First-principles data

Mn2CP2O2 (C2/m) was studied in r2SCAN+rVV10, where its magnetic moment equals 0.0 μ_B/atom.
V<sub>3</sub>FeCo<sub>4</sub> (I4/mmm, #139) (P = 5 GPa) was studied in PBEsol (remark: doubtful), where its magnetic moment equals 0.0 μ_B/atom.
Within HSE06, CsUZrTe<sub>5</sub> (Pmma, #51) (remark: doubtful) is found to have a magnetic moment of 0.2 μ_B/atom.
Within HISS, gamma-MnO<sub>2</sub> (C2/m, #12) (remark: not the ground state) is found to have a magnetic moment of 1.0 μ_B/atom.
Co3Pd2Fe3 (P3m1) was studied in r2SCAN+rVV10, where its magnetic moment equals 1.9 μ_B/atom.
Sc<sub>4</sub>NiIn<sub>3</sub> (P4/mmm, #123) ((100)-layered antiferromagnetic order) was studied in PBEsol, where its magnetic moment equals 0.0 μ_B/atom.
Ba<sub>2</sub>CrNbO<sub>6</sub> (Fm-3m, #225) (+1.6% strain applied along the [111] axis) was studied in DD-r2SCANH (remark: not the ground state), where its magnetic moment equals 0.3 μ_B/atom.
Within LDA, CoNi (C2/m, #12) is found to have a magnetic moment of 1.1 μ_B/atom. When CoNi (Fm-3m) is measured, the saturation moment per atom is 1.2 μB (extrapolated to 0 K and infinite field, magnetic induction).
CsCl-type CoSi (Pm-3m, #221) (FM state) was studied in r²SCAN, where its magnetic moment equals 0.5 μ_B/atom.
μ-Nb<sub>6</sub>Co<sub>7</sub> (P = 5 GPa) was studied in r²SCAN, where its magnetic moment equals 0.6 μ_B/atom.
Li<sub>2</sub>ReCl<sub>6</sub> (P-31m, #162) was studied in r2SCAN+rVV10 (remark: not the ground state), where its magnetic moment equals 0.3 μ_B/atom.
Within r²SCAN, Ti<sub>2</sub>FeN (R-3m, #166) is found to have a magnetic moment of 0.3 μ_B/atom.